First-principles data

Calculations on the reaction RuF* → Ru* + F* on Ru(0001) precovered with 9.8 NH per nm² (surface cell area 1.02 nm²) with optB88-vdW//rev-vdW-DF2 (remark: the same calculation in rev-vdW-DF2 missed its lab check on clean surfaces' barriers; the barrier may be too high, as the path starts above the reactants' lowest state) yield a forward barrier E_a,fwd, referenced to the adsorbed reactant of 1.50 eV and a change in apparent activation energy relative to the clean surface, both measured from the gas phase of 1.33 eV.
With optB88-vdW//rev-vdW-DF2, we obtain for the reaction Mo((CH3)3CN)2(C2H4)Cl* → Mo((CH3)3CN)2Cl* + C2H4* on Mo(110) (remark: the same calculation in rev-vdW-DF2 missed its lab check) a forward barrier E_a,fwd, referenced to the adsorbed reactant of 0.18 eV.